Relaxed structures from a DFT study of atomic H adsorbed on Rh(211) precovered with 2.2 (MeCp) per nm²

They can include metastable forms and reference structures, such as a clean host or a free molecule. Learned potentials proposed many of the starting structures, and made any amorphous part.

A slab (C24H29Rh120), relaxed in rev-vdW-DF2 with the first 60 atoms held:
173
Lattice="13.4753 0 0 -2.6951 13.2031 0 0 0 25" pbc="T T F"
Rh 6.738 0 6
Rh -0.27 1.32 6
Rh 6.199 2.641 6
Rh -0.808 3.961 6
Rh 5.66 5.281 6
Rh -1.347 6.601 6
Rh 5.121 7.922 6
Rh -1.887 9.242 6
Rh 4.582 10.562 6
Rh -2.426 11.883 6
Rh 2.156 0.44 6.778
Rh 8.624 1.76 6.778
Rh 1.617 3.081 6.778
Rh 8.085 4.401 6.778
Rh 1.078 5.721 6.778
Rh 7.546 7.042 6.778
Rh 0.539 8.362 6.778
Rh 7.007 9.682 6.778
Rh 0 11.002 6.778
Rh 6.468 12.323 6.778
Rh 11.05 0.88 7.556
Rh 4.043 2.2 7.556
Rh 10.511 3.521 7.556
Rh 3.504 4.841 7.556
Rh 9.972 6.161 7.556
Rh 2.965 7.482 7.556
Rh 9.433 8.802 7.556
Rh 2.426 10.122 7.556
Rh 8.894 11.443 7.556
Rh 1.887 12.763 7.556
Rh 0 0 8.334
Rh 6.468 1.32 8.334
Rh -0.539 2.641 8.334
Rh 5.929 3.961 8.334
Rh -1.078 5.281 8.334
Rh 5.39 6.601 8.334
Rh -1.617 7.922 8.334
Rh 4.851 9.242 8.334
Rh -2.156 10.562 8.334
Rh 4.312 11.883 8.334
Rh 8.894 0.44 9.112
Rh 1.887 1.76 9.112
Rh 8.355 3.081 9.112
Rh 1.347 4.401 9.112
Rh 7.816 5.721 9.112
Rh 0.808 7.042 9.112
Rh 7.277 8.362 9.112
Rh 0.27 9.682 9.112
Rh 6.738 11.002 9.112
Rh -0.269 12.323 9.112
Rh 4.312 0.88 9.89
Rh 10.78 2.2 9.89
Rh 3.773 3.521 9.89
Rh 10.241 4.841 9.89
Rh 3.234 6.161 9.89
Rh 9.702 7.482 9.89
Rh 2.695 8.802 9.89
Rh 9.163 10.122 9.89
Rh 2.156 11.443 9.89
Rh 8.624 12.763 9.89
Rh 6.721 0.003 10.659
Rh 13.19 1.321 10.663
Rh 6.185 2.64 10.662
Rh 12.654 3.958 10.664
Rh 5.653 5.281 10.664
Rh 12.111 6.594 10.665
Rh 5.106 7.914 10.656
Rh 11.576 9.243 10.654
Rh 4.565 10.557 10.656
Rh 11.033 11.883 10.658
Rh 2.135 0.434 11.426
Rh 8.609 1.771 11.408
Rh 1.602 3.087 11.431
Rh 8.07 4.396 11.425
Rh 1.068 5.695 11.419
Rh 7.525 7.048 11.433
Rh 0.514 8.356 11.396
Rh 6.987 9.651 11.428
Rh -0.023 11.016 11.412
Rh 6.454 12.321 11.392
Rh 11.055 0.902 12.206
Rh 4.044 2.2 12.213
Rh 10.511 3.518 12.202
Rh 3.509 4.841 12.185
Rh 9.968 6.162 12.218
Rh 2.967 7.461 12.193
Rh 9.428 8.8 12.18
Rh 2.425 10.133 12.191
Rh 8.897 11.425 12.188
Rh 1.885 12.765 12.188
Rh 6.466 1.317 13.032
Rh -0.539 2.655 13.016
Rh 5.923 3.957 13.024
Rh 12.385 5.28 13.025
Rh 5.377 6.602 13.039
Rh 11.843 7.926 13.02
Rh 4.834 9.236 13.003
Rh 11.315 10.557 13.026
Rh 4.306 11.891 13.019
Rh -2.691 13.197 13.02
Rh 8.875 0.414 13.671
Rh 1.864 1.757 13.672
Rh 7.78 5.726 13.668
Rh 0.764 7.062 13.662
Rh 0.24 9.657 13.671
Rh 6.694 11.024 13.661
Rh 8.293 3.039 13.811
Rh -0.326 12.293 13.848
Rh 1.288 4.407 13.902
Rh 7.198 8.373 13.947
Rh 3.767 3.539 14.441
Rh 9.683 7.496 14.438
Rh 2.631 8.791 14.395
Rh 8.589 12.737 14.411
Rh 4.247 0.858 14.469
Rh 10.15 4.819 14.469
Rh 3.168 6.198 14.495
Rh 9.109 10.153 14.463
Rh 2.106 11.401 14.46
Rh 10.73 2.176 14.553
H 11.838 0.987 15.213
C 8.366 3.037 15.959
C 1.482 3.749 16.028
C 0.979 5.089 15.987
C -0.174 12.257 16.022
H -0.072 5.358 16.108
C 7.389 7.732 16.065
H 4.781 8.826 16.108
C 6.927 9.09 16.07
H 5.302 10.525 16.087
H 7.33 2.79 16.223
H 0.856 2.866 16.174
C 8.887 4.396 16.204
H 6.726 6.881 16.243
H 8.45 0.19 16.293
C 3.116 0.394 16.256
C 9.46 2.107 16.338
C 2.926 3.795 16.348
C 2.081 6.018 16.348
C 8.841 7.708 16.346
C 8.106 9.953 16.332
H -1.895 10.968 16.252
C 0.949 11.307 16.268
H -2.283 12.695 16.306
H 8.22 5.222 16.438
C 3.263 5.211 16.52
C 9.255 9.101 16.495
C 5.549 9.524 16.48
C 4.515 0.266 16.555
H 2.484 1.225 16.569
C 10.625 2.896 16.642
C 10.272 4.311 16.581
H 1.019 7.885 16.586
H 0.759 10.28 16.586
C -1.533 11.945 16.604
C 2.148 12.042 16.557
H 7.995 10.932 16.805
C 9.152 0.76 16.928
H 5.137 1.02 17.041
H 3.398 3.033 16.975
H 9.293 6.927 16.963
H 10.182 9.393 16.988
H 3.044 11.636 17.029
H 10.061 0.156 17.06
H 10.844 5.09 17.089
H 4.156 5.542 17.053
C 1.799 7.294 17.096
H 11.492 2.525 17.19
H 2.702 7.916 17.195
H 5.492 9.563 17.586
H -1.475 11.925 17.711
H 8.674 0.893 17.918
H 1.435 7.067 18.116

A slab (C24H29Rh120), relaxed in rev-vdW-DF2 with the first 60 atoms held:
173
Lattice="13.4753 0 0 -2.6951 13.2031 0 0 0 25" pbc="T T F"
Rh 6.738 0 6
Rh -0.27 1.32 6
Rh 6.199 2.641 6
Rh -0.808 3.961 6
Rh 5.66 5.281 6
Rh -1.347 6.601 6
Rh 5.121 7.922 6
Rh -1.887 9.242 6
Rh 4.582 10.562 6
Rh -2.426 11.883 6
Rh 2.156 0.44 6.778
Rh 8.624 1.76 6.778
Rh 1.617 3.081 6.778
Rh 8.085 4.401 6.778
Rh 1.078 5.721 6.778
Rh 7.546 7.042 6.778
Rh 0.539 8.362 6.778
Rh 7.007 9.682 6.778
Rh 0 11.002 6.778
Rh 6.468 12.323 6.778
Rh 11.05 0.88 7.556
Rh 4.043 2.2 7.556
Rh 10.511 3.521 7.556
Rh 3.504 4.841 7.556
Rh 9.972 6.161 7.556
Rh 2.965 7.482 7.556
Rh 9.433 8.802 7.556
Rh 2.426 10.122 7.556
Rh 8.894 11.443 7.556
Rh 1.887 12.763 7.556
Rh 0 0 8.334
Rh 6.468 1.32 8.334
Rh -0.539 2.641 8.334
Rh 5.929 3.961 8.334
Rh -1.078 5.281 8.334
Rh 5.39 6.601 8.334
Rh -1.617 7.922 8.334
Rh 4.851 9.242 8.334
Rh -2.156 10.562 8.334
Rh 4.312 11.883 8.334
Rh 8.894 0.44 9.112
Rh 1.887 1.76 9.112
Rh 8.355 3.081 9.112
Rh 1.347 4.401 9.112
Rh 7.816 5.721 9.112
Rh 0.808 7.042 9.112
Rh 7.277 8.362 9.112
Rh 0.27 9.682 9.112
Rh 6.738 11.002 9.112
Rh -0.269 12.323 9.112
Rh 4.312 0.88 9.89
Rh 10.78 2.2 9.89
Rh 3.773 3.521 9.89
Rh 10.241 4.841 9.89
Rh 3.234 6.161 9.89
Rh 9.702 7.482 9.89
Rh 2.695 8.802 9.89
Rh 9.163 10.122 9.89
Rh 2.156 11.443 9.89
Rh 8.624 12.763 9.89
Rh 13.189 1.318 10.657
Rh 6.181 2.642 10.658
Rh 12.655 3.959 10.667
Rh 5.646 5.281 10.66
Rh 12.116 6.6 10.662
Rh 5.115 7.921 10.663
Rh 11.572 9.235 10.666
Rh 4.567 10.555 10.657
Rh 11.036 11.886 10.658
Rh 4.028 13.196 10.655
Rh 2.136 0.455 11.414
Rh 8.61 1.755 11.39
Rh 1.597 3.074 11.429
Rh 8.069 4.41 11.405
Rh 1.063 5.725 11.432
Rh 7.53 7.036 11.424
Rh 0.529 8.334 11.419
Rh 6.989 9.687 11.434
Rh -0.025 10.996 11.396
Rh 6.452 12.287 11.434
Rh 11.053 0.862 12.199
Rh 4.038 2.201 12.186
Rh 10.52 3.54 12.192
Rh 3.505 4.84 12.213
Rh 9.97 6.163 12.19
Rh 2.968 7.48 12.185
Rh 9.431 8.797 12.219
Rh 2.426 10.1 12.191
Rh 8.892 11.446 12.19
Rh 1.887 12.771 12.19
Rh 6.465 1.322 13.017
Rh -0.533 2.639 13.023
Rh 5.918 3.959 13.024
Rh 12.389 5.29 13.027
Rh 5.389 6.595 13.027
Rh 11.849 7.921 13.024
Rh 4.832 9.236 13.032
Rh 11.303 10.566 13.023
Rh 4.301 11.88 13.006
Rh -2.689 13.198 13.022
Rh 8.86 0.459 13.669
Rh 8.318 3.052 13.657
Rh 1.326 4.396 13.675
Rh 7.242 8.357 13.67
Rh 0.225 9.703 13.662
Rh -0.295 12.299 13.673
Rh 7.752 5.676 13.825
Rh 1.829 1.728 13.878
Rh 0.748 7.044 13.902
Rh 6.653 10.999 13.945
Rh 10.728 2.215 14.409
Rh 3.231 6.18 14.441
Rh 9.148 10.121 14.433
Rh 2.096 11.43 14.394
Rh 4.275 0.841 14.453
Rh 3.713 3.5 14.464
Rh 10.173 4.797 14.479
Rh 9.62 7.443 14.473
Rh 2.626 8.837 14.495
Rh 8.572 12.782 14.511
H 11.814 1.093 15.187
C 7.913 5.604 15.982
C 0.951 6.386 16.03
C 0.439 7.723 15.988
C 6.869 10.266 16.046
C 2.044 1.694 16.057
H -0.614 7.987 16.109
H 4.229 11.294 16.097
C 6.368 11.612 16.069
H 4.711 13.005 16.105
H 0.331 5.499 16.175
C 8.445 6.955 16.244
H 6.229 9.393 16.195
C 3.178 0.754 16.285
H 7.964 2.766 16.3
C 2.633 3.041 16.274
C 9.017 4.661 16.308
H 6.883 5.353 16.267
C 2.393 6.441 16.348
C 1.535 8.659 16.348
C 8.317 10.278 16.346
H 0.343 0.397 16.381
H -0.049 2.124 16.44
C 7.521 12.497 16.36
C 4.378 1.499 16.544
C 4.039 2.923 16.545
H 7.788 7.774 16.524
C 2.722 7.859 16.521
C 8.69 11.678 16.526
C 4.979 12.004 16.484
H 2 3.865 16.598
C 10.197 5.439 16.581
C 9.843 6.859 16.565
H 0.465 10.522 16.583
H 0.306 12.931 16.616
C 0.716 1.379 16.703
H 10.073 0.258 16.851
H 9.644 2.673 16.9
C 8.736 3.3 16.881
H 8.789 9.498 16.948
H 5.288 1.102 16.997
H 4.667 3.684 17.013
H 2.87 5.683 16.977
H 9.602 11.988 17.034
H 11.092 5.053 17.074
H 10.435 7.625 17.069
H 3.613 8.195 17.055
C 1.245 9.933 17.095
H 2.145 10.56 17.198
H 4.916 12.023 17.589
H 0.832 1.369 17.805
H 8.37 3.401 17.921
H 0.879 9.704 18.114

A slab (C24H29Rh120), relaxed in rev-vdW-DF2 with the first 60 atoms held:
173
Lattice="13.4753 0 0 -2.6951 13.2031 0 0 0 25" pbc="T T F"
Rh 6.738 0 6
Rh -0.27 1.32 6
Rh 6.199 2.641 6
Rh -0.808 3.961 6
Rh 5.66 5.281 6
Rh -1.347 6.601 6
Rh 5.121 7.922 6
Rh -1.887 9.242 6
Rh 4.582 10.562 6
Rh -2.426 11.883 6
Rh 2.156 0.44 6.778
Rh 8.624 1.76 6.778
Rh 1.617 3.081 6.778
Rh 8.085 4.401 6.778
Rh 1.078 5.721 6.778
Rh 7.546 7.042 6.778
Rh 0.539 8.362 6.778
Rh 7.007 9.682 6.778
Rh 0 11.002 6.778
Rh 6.468 12.323 6.778
Rh 11.05 0.88 7.556
Rh 4.043 2.2 7.556
Rh 10.511 3.521 7.556
Rh 3.504 4.841 7.556
Rh 9.972 6.161 7.556
Rh 2.965 7.482 7.556
Rh 9.433 8.802 7.556
Rh 2.426 10.122 7.556
Rh 8.894 11.443 7.556
Rh 1.887 12.763 7.556
Rh 0 0 8.334
Rh 6.468 1.32 8.334
Rh -0.539 2.641 8.334
Rh 5.929 3.961 8.334
Rh -1.078 5.281 8.334
Rh 5.39 6.601 8.334
Rh -1.617 7.922 8.334
Rh 4.851 9.242 8.334
Rh -2.156 10.562 8.334
Rh 4.312 11.883 8.334
Rh 8.894 0.44 9.112
Rh 1.887 1.76 9.112
Rh 8.355 3.081 9.112
Rh 1.347 4.401 9.112
Rh 7.816 5.721 9.112
Rh 0.808 7.042 9.112
Rh 7.277 8.362 9.112
Rh 0.27 9.682 9.112
Rh 6.738 11.002 9.112
Rh -0.269 12.323 9.112
Rh 4.312 0.88 9.89
Rh 10.78 2.2 9.89
Rh 3.773 3.521 9.89
Rh 10.241 4.841 9.89
Rh 3.234 6.161 9.89
Rh 9.702 7.482 9.89
Rh 2.695 8.802 9.89
Rh 9.163 10.122 9.89
Rh 2.156 11.443 9.89
Rh 8.624 12.763 9.89
Rh 6.718 0.004 10.657
Rh 13.19 1.322 10.659
Rh 6.186 2.641 10.66
Rh 12.659 3.959 10.667
Rh 5.648 5.277 10.665
Rh 12.113 6.597 10.666
Rh 5.115 7.921 10.65
Rh 11.576 9.233 10.662
Rh 4.559 10.557 10.661
Rh 11.032 11.883 10.656
Rh 2.124 0.45 11.414
Rh 8.609 1.781 11.419
Rh 1.603 3.076 11.425
Rh 8.076 4.39 11.425
Rh 1.059 5.721 11.433
Rh 7.532 7.036 11.414
Rh 0.528 8.323 11.431
Rh 6.991 9.67 11.409
Rh -0.022 10.997 11.388
Rh 6.436 12.319 11.403
Rh 11.045 0.901 12.192
Rh 4.038 2.201 12.19
Rh 10.517 3.53 12.19
Rh 3.506 4.83 12.211
Rh 9.973 6.17 12.224
Rh 2.968 7.481 12.178
Rh 9.437 8.794 12.196
Rh 2.411 10.102 12.194
Rh 8.898 11.431 12.193
Rh 1.883 12.778 12.192
Rh 13.461 0.001 13.038
Rh 6.462 1.329 13.014
Rh -0.54 2.647 13.038
Rh 5.922 3.954 13.025
Rh -1.081 5.293 13.035
Rh 5.391 6.603 13.012
Rh 11.848 7.921 13.029
Rh 4.836 9.21 13.034
Rh 11.3 10.554 13.024
Rh 4.272 11.909 13.045
Rh 8.874 0.426 13.67
Rh 1.326 4.399 13.676
Rh 7.785 5.707 13.663
Rh 0.222 9.699 13.664
Rh 6.72 11.038 13.698
Rh -0.306 12.291 13.663
Rh 1.826 1.726 13.835
Rh 7.214 8.361 13.779
Rh 8.297 3.06 13.899
Rh 0.768 7.046 13.947
H 4.965 10.65 14.198
Rh 10.23 4.831 14.447
Rh 3.272 6.176 14.422
Rh 2.069 11.427 14.403
Rh 8.579 12.76 14.398
Rh 4.248 0.829 14.48
Rh 10.743 2.162 14.48
Rh 3.712 3.486 14.471
Rh 9.589 7.471 14.509
Rh 2.635 8.84 14.481
Rh 9.074 10.125 14.48
C 7.163 8.471 15.909
C 2.012 1.691 15.996
C 8.28 2.274 15.98
C 8.204 3.704 16.025
H 7.427 1.602 16.082
C 1.133 6.313 16.082
C 0.563 7.63 16.085
H 6.108 8.29 16.14
H -1.214 8.859 16.082
H 7.276 4.259 16.174
H 0.534 5.416 16.247
H 11.963 7.114 16.172
C 8.188 7.46 16.226
C 7.792 9.777 16.215
C 3.097 0.722 16.313
H 0.981 1.46 16.291
C 9.663 1.884 16.319
C 2.579 3.029 16.262
C 9.544 4.24 16.349
H -0.671 12.043 16.285
C 2.574 6.401 16.371
C 1.666 8.582 16.356
C 10.433 3.082 16.541
H 7.926 6.438 16.495
C 2.879 7.826 16.511
C -0.839 7.915 16.511
H 7.206 10.662 16.474
C 4.298 1.47 16.578
C 3.978 2.897 16.563
H 1.951 3.864 16.563
C 9.397 8.123 16.607
C 9.159 9.575 16.613
H 9.902 0.913 16.759
H 1.476 9.549 16.827
H 0.989 11.936 16.938
C 0.089 12.572 16.886
H 12.331 3.999 16.994
H 9.658 5.123 16.989
H 3.092 5.649 16.972
H 3.787 8.194 16.988
H 5.181 1.061 17.073
H 4.6 3.65 17.051
H 11.053 10.474 17.141
H 12.297 2.235 17.227
H 10.196 7.665 17.19
H 9.663 11.575 17.239
C 11.707 3.157 17.329
C 9.989 10.538 17.41
H -0.886 7.99 17.616
H -0.31 12.684 17.913
H 11.485 3.307 18.402
H 9.903 10.32 18.491

A slab (C24H28Rh120), relaxed in rev-vdW-DF2 with the first 60 atoms held:
172
Lattice="13.4753 0 0 -2.6951 13.2031 0 0 0 25" pbc="T T F"
Rh 6.738 0 6
Rh -0.27 1.32 6
Rh 6.199 2.641 6
Rh -0.808 3.961 6
Rh 5.66 5.281 6
Rh -1.347 6.601 6
Rh 5.121 7.922 6
Rh -1.887 9.242 6
Rh 4.582 10.562 6
Rh -2.426 11.883 6
Rh 2.156 0.44 6.778
Rh 8.624 1.76 6.778
Rh 1.617 3.081 6.778
Rh 8.085 4.401 6.778
Rh 1.078 5.721 6.778
Rh 7.546 7.042 6.778
Rh 0.539 8.362 6.778
Rh 7.007 9.682 6.778
Rh 0 11.002 6.778
Rh 6.468 12.323 6.778
Rh 11.05 0.88 7.556
Rh 4.043 2.2 7.556
Rh 10.511 3.521 7.556
Rh 3.504 4.841 7.556
Rh 9.972 6.161 7.556
Rh 2.965 7.482 7.556
Rh 9.433 8.802 7.556
Rh 2.426 10.122 7.556
Rh 8.894 11.443 7.556
Rh 1.887 12.763 7.556
Rh 0 0 8.334
Rh 6.468 1.32 8.334
Rh -0.539 2.641 8.334
Rh 5.929 3.961 8.334
Rh -1.078 5.281 8.334
Rh 5.39 6.601 8.334
Rh -1.617 7.922 8.334
Rh 4.851 9.242 8.334
Rh -2.156 10.562 8.334
Rh 4.312 11.883 8.334
Rh 8.894 0.44 9.112
Rh 1.887 1.76 9.112
Rh 8.355 3.081 9.112
Rh 1.347 4.401 9.112
Rh 7.816 5.721 9.112
Rh 0.808 7.042 9.112
Rh 7.277 8.362 9.112
Rh 0.27 9.682 9.112
Rh 6.738 11.002 9.112
Rh -0.269 12.323 9.112
Rh 4.312 0.88 9.89
Rh 10.78 2.2 9.89
Rh 3.773 3.521 9.89
Rh 10.241 4.841 9.89
Rh 3.234 6.161 9.89
Rh 9.702 7.482 9.89
Rh 2.695 8.802 9.89
Rh 9.163 10.122 9.89
Rh 2.156 11.443 9.89
Rh 8.624 12.763 9.89
Rh 6.721 0.002 10.659
Rh 13.192 1.32 10.666
Rh 6.185 2.641 10.663
Rh 12.655 3.959 10.663
Rh 5.653 5.281 10.666
Rh 12.112 6.594 10.664
Rh 5.106 7.914 10.658
Rh 11.576 9.243 10.655
Rh 4.565 10.556 10.656
Rh 11.033 11.882 10.659
Rh 2.135 0.435 11.426
Rh 8.607 1.771 11.405
Rh 1.601 3.086 11.431
Rh 8.07 4.396 11.425
Rh 1.069 5.694 11.418
Rh 7.526 7.046 11.434
Rh 0.516 8.356 11.396
Rh 6.989 9.648 11.43
Rh -0.023 11.016 11.412
Rh 6.452 12.318 11.387
Rh 11.055 0.898 12.197
Rh 4.044 2.201 12.215
Rh 10.509 3.523 12.192
Rh 3.508 4.84 12.186
Rh 9.97 6.158 12.217
Rh 2.968 7.46 12.194
Rh 9.431 8.799 12.182
Rh 2.425 10.131 12.192
Rh 8.895 11.425 12.195
Rh 1.883 12.765 12.188
Rh 6.462 1.316 13.031
Rh 12.928 2.65 13.027
Rh 5.93 3.955 13.029
Rh 12.389 5.281 13.023
Rh 5.378 6.601 13.039
Rh 11.844 7.926 13.02
Rh 4.839 9.239 13.007
Rh 11.315 10.557 13.026
Rh 4.302 11.886 13.018
Rh 10.775 13.198 13.032
Rh 8.867 0.41 13.661
Rh 1.86 1.756 13.673
Rh 7.784 5.72 13.672
Rh 0.765 7.062 13.662
Rh 0.24 9.657 13.671
Rh 6.7 11.024 13.663
Rh 8.295 3.035 13.826
Rh -0.33 12.294 13.846
Rh 1.287 4.405 13.901
Rh 7.204 8.369 13.947
Rh 3.769 3.539 14.441
Rh 9.691 7.489 14.437
Rh 2.632 8.791 14.396
Rh 8.568 12.754 14.399
Rh 4.243 0.857 14.47
Rh 10.716 2.152 14.489
Rh 10.163 4.806 14.472
Rh 3.169 6.197 14.495
Rh 9.107 10.156 14.472
Rh 2.1 11.401 14.463
C 8.45 2.977 15.982
C 1.483 3.749 16.028
C 0.981 5.09 15.987
C -0.186 12.261 16.019
H -0.071 5.359 16.107
C 7.402 7.702 16.062
H 4.79 8.793 16.101
C 6.936 9.059 16.073
H 5.31 10.492 16.101
H 0.857 2.867 16.174
C 8.975 4.331 16.239
H 6.743 6.846 16.233
H -1.914 10.98 16.247
H 8.521 0.136 16.317
C 3.106 0.397 16.255
C 9.558 2.04 16.316
H 7.42 2.721 16.266
C 2.926 3.795 16.348
C 2.082 6.019 16.347
C 8.853 7.681 16.345
C 8.113 9.924 16.34
C 0.934 11.309 16.267
H -2.292 12.71 16.298
C 3.264 5.211 16.52
H 8.313 5.152 16.508
C 9.264 9.075 16.498
C 5.557 9.487 16.485
C 4.505 0.265 16.556
H 2.476 1.229 16.566
C 10.734 2.826 16.586
C 10.372 4.244 16.566
H 1.025 7.888 16.583
H 0.742 10.282 16.583
C -1.547 11.956 16.6
C 2.135 12.041 16.558
H 7.997 10.895 16.826
C 9.277 0.685 16.905
H 10.189 0.067 16.951
H 5.127 1.018 17.044
H 3.399 3.034 16.975
H 9.309 6.898 16.957
H 10.191 9.367 16.991
H 3.028 11.633 17.034
H 11.629 2.447 17.085
H 10.958 5.015 17.069
H 4.157 5.542 17.053
C 1.802 7.294 17.095
H 2.706 7.914 17.197
H 5.495 9.512 17.59
H -1.492 11.937 17.707
H 8.889 0.8 17.935
H 1.434 7.068 18.114
